| compound | space group | method | result |
|---|---|---|---|
| orthorhombic Ca3BiAs | #59 | r2SCAN+rVV10 | average Bader volume of Ca 16.0 Å^3; average Bader volume of Bi 59.0 Å^3; average Bader volume of As 44.5 Å^3 |
| K3YU2S6 | C2/m | r2SCAN+rVV10 | average Bader volume of K 20.8 Å^3; average Bader volume of Y 14.9 Å^3; average Bader volume of U 21.6 Å^3; average Bader volume of S 32.9 Å^3 |
| hexagonal Zr3Fe3CuGe2 | #189 | r²SCAN | average Bader volume of Zr 14.5 Å^3; average Bader volume of Fe 14.8 Å^3; average Bader volume of Cu 14.9 Å^3; average Bader volume of Ge 21.6 Å^3 |
| orthorhombic CuTaSe3 | #62 | r²SCAN | average Bader volume of Cu 13.8 Å^3; average Bader volume of Ta 13.4 Å^3; average Bader volume of Se 28.4 Å^3 |
| hexagonal Mg4Pt2AlGe | #187 | r²SCAN | average Bader volume of Mg 6.4 Å^3; average Bader volume of Pt 41.4 Å^3; average Bader volume of Al 10.6 Å^3; average Bader volume of Ge 22.1 Å^3 |
| hexagonal Zr6Pt2P | #189 | r²SCAN | average Bader volume of Zr 16.4 Å^3; average Bader volume of Pt 28.2 Å^3; average Bader volume of P 23.4 Å^3 |
| cubic Zr3TaC4 | #221 | r²SCAN | average Bader volume of Zr 11.1 Å^3; average Bader volume of Ta 12.1 Å^3; average Bader volume of C 13.7 Å^3 |
| C4H10CaN2O5 | P-1 | r2SCAN+rVV10 | average Bader volume of Ca 11.7 Å^3; average Bader volume of C 6.3 Å^3; average Bader volume of O 15.5 Å^3; average Bader volume of N 13.6 Å^3; average Bader volume of H 4.1 Å^3 |
| monoclinic RhZn13 | #12 | r²SCAN | average Bader volume of Rh 17.1 Å^3; average Bader volume of Zn 14.0 Å^3 |
| orthorhombic ScCoSn2 | #63 | r²SCAN | average Bader volume of Sc 12.4 Å^3; average Bader volume of Co 16.2 Å^3; average Bader volume of Sn 23.7 Å^3 |
| monoclinic Ag2F5 | #15 | r²SCAN | average Bader volume of Ag 13.9 Å^3; average Bader volume of F 14.5 Å^3 |
| orthorhombic Tl2PdICl3 | #38 | r2SCAN+rVV10 | average Bader volume of Tl 30.5 Å^3; average Bader volume of Pd 22.1 Å^3; average Bader volume of I 43.3 Å^3; average Bader volume of Cl 28.6 Å^3 |
| cubic LaAg4Sn | #216 | r²SCAN | average Bader volume of La 22.3 Å^3; average Bader volume of Ag 19.8 Å^3; average Bader volume of Sn 27.9 Å^3 |
| monoclinic Cs3La2DySe6 | #12 | r2SCAN+rVV10 | average Bader volume of Cs 38.4 Å^3; average Bader volume of La 22.4 Å^3; average Bader volume of Dy 17.0 Å^3; average Bader volume of Se 39.3 Å^3 |
| orthorhombic Pd5Zn6 | #71 | r²SCAN | average Bader volume of Pd 17.3 Å^3; average Bader volume of Zn 12.5 Å^3 |
| tetragonal Ti6FeNi | #139 | r²SCAN | average Bader volume of Ti 14.2 Å^3; average Bader volume of Fe 18.1 Å^3; average Bader volume of Ni 17.8 Å^3 |
| rhombohedral Mg4Pt5Sn6 | #160 | r²SCAN | average Bader volume of Mg 6.2 Å^3; average Bader volume of Pt 30.5 Å^3; average Bader volume of Sn 23.3 Å^3 |
| Nb3SIBr6 | P3m1 | r2SCAN+rVV10 | average Bader volume of Nb 14.0 Å^3; average Bader volume of S 25.6 Å^3; average Bader volume of I 35.6 Å^3; average Bader volume of Br 30.5 Å^3 |
| Ag3MoCl7 | Cm | r2SCAN+U+rVV10 | average Bader volume of Ag 21.0 Å^3; average Bader volume of Mo 12.8 Å^3; average Bader volume of Cl 27.5 Å^3 |
| monoclinic K3GdF6 | #14 | r²SCAN | average Bader volume of K 20.1 Å^3; average Bader volume of Gd 14.7 Å^3; average Bader volume of F 18.7 Å^3 |
| monoclinic V2W3Mo | #12 | r²SCAN | average Bader volume of V 11.3 Å^3; average Bader volume of W 16.9 Å^3; average Bader volume of Mo 16.4 Å^3 |
| tetragonal Cs3Ag2I7 | #139 | r2SCAN+rVV10 | average Bader volume of Cs 39.9 Å^3; average Bader volume of Ag 18.7 Å^3; average Bader volume of I 47.1 Å^3 |
| tetragonal Ba2Ag4SnGe3 | #115 | r²SCAN | average Bader volume of Ba 26.5 Å^3; average Bader volume of Ag 22.6 Å^3; average Bader volume of Sn 26.1 Å^3; average Bader volume of Ge 23.5 Å^3 |
| hexagonal Tl3V2Br9 | #194 | r2SCAN+U+rVV10 | average Bader volume of Tl 32.0 Å^3; average Bader volume of V 10.1 Å^3; average Bader volume of Br 33.0 Å^3 |